compound & space group & functional & bulk modulus [GPa] \\
\hline
SrBi2Se4 & R-3m & r2SCAN+rVV10 & 36 \\
Sc₅O₇ & C2/m & r²SCAN & 158 \\
SrAg3As2 & R-3m & r²SCAN & 45 \\
InGa₃Se₄ & P6₃mc & r2SCAN+rVV10 & 31 \\
GaZr₃N₂ & P6₃/mmc & r²SCAN & 181 \\
BaSbSe2F & P-1 & r2SCAN+rVV10 & 27 \\
Cs₂PbO₂ & P1̄ & r2SCAN+rVV10 & 22 \\
Th3AsN3 & R3m & r2SCAN+rVV10 & 134 \\